Calculated properties

compound, symmetry, case, theory, result
orthorhombic Ga₄AsBi₃, No. 38, lattice parameters set to Ga₄AsSb₃ values, SevenNet-l3i5 (machine-learned potential), wavenumber of the lowest-lying optical phonon at the Brillouin zone centre (negative if imaginary) 11.99 1/cm
rhombohedral CoNiTi₂O₆, No. 146, -, PBE+U, lattice parameter a 5.091 Å; length of lattice vector c 13.98 Å
CuAu-ordered Ga₂PAs, -, -, GGA-PBEsol, bulk modulus B0 77 GPa
Cd5SSe4, R3m, +2% biaxial strain in the (001) plane, Stillinger-Weber (force field), V/N 27.9 Å3/atom